Calculated properties

| Formula | Symmetry | Case | Theory | Remark | Result |
|---|---|---|---|---|---|
| orthorhombic Zr4RuN2 | Cmcm | scandium replacing zirconium (next to 2 N and 2 Ru), 1 in 16 | DFT-PBEsol | doubtful: it relaxed to a cell whose proportions differ from the given one's by over 8% | density of states within about 0.4 eV of the Fermi level 0.515 states/eV per atom |
| hexagonal ZrNbW2N4 | P-6m2 | - | r²SCAN-L | - | density of states within about 0.4 eV of the Fermi level 0.272 states/eV per atom |
| LaNi3GaB | P-31m | neutral Ga-on-B antisite, 36-atom cell, from the pure elements | DFT-PBEsol | - | formation energy 1.3 eV |
| Hf2ZrTiSe8 | P2 | sheet, 1 layer | DFT (LDA) | doubtful: it includes the strain energy of another functional's geometry | formation energy -1.3 eV per atom |
| monoclinic Hf2PtS2Se4 | Cm | - | MACE-MPA-0+D3(BJ) (machine-learned potential) | - | bulk modulus 43 GPa |
| tetragonal CsSrSb | P4/nmm | - | DFT-r2SCAN | - | volume 48 Å³ per atom |
| hexagonal Be2Hf | P6/mmm | (11-20) face, 7.5 Å film | DFT (LDA) | - | work function 4.4 eV |
| Mg4Pd3 | R-3 | neutral Mg vacancy (next to 2 Mg and 6 Pd), 28-atom cell | DFT-HSE06 | - | density of states within about 0.4 eV of the Fermi level 0.335 states/eV per atom |
| tetragonal LaPdNiGe2 | P4/nmm | (100) face, 8.4 Å film | DFT-HSE06 | - | calculated band gap 0.0 eV |
| Zn3S2Se | P31m | (10-10) surface, 5.8 Å film | DFT-HSE06 | - | ionization potential 6.8 eV |
| BaYPt2P2 | P-3m1 | neutral P interstitial, 24-atom cell, from the pure elements | DFT-PBEsol | - | formation energy 1.5 eV |
| orthorhombic YRhGa | Pnma | indium replacing gallium, 1 in 8 | r²SCAN+SOC | doubtful: it includes the strain energy of another functional's geometry | substitution energy 0.4 eV |
| In8PoS7Se4 | P1 | far pair | DFT-PBEsol | - | interaction energy of the pair (negative for attraction) -0.037 eV |
| ZnSnO3 | Pnc2 | neutral O vacancy (site 4 of 4), 40-atom cell, from the pure elements | MACE-MPA-0+D3(BJ) (machine-learned potential) | - | formation energy 3.9 eV |
| monoclinic In4Sb4SeS3 | Cm | - | HSE06+D3 | - | calculated band gap 1.5 eV |
| monoclinic RbCrI3 | C2/m | (100) face, 6.8 Å film | r²SCAN+rVV10 | - | largest spin moment on one atom 3.848 μB |